Simulation summary

r2SCAN predicts that M'-yttrium orthotantalate (space group P2/c, #13) has a shortest distance from Ta to another atom of 1.873 Å.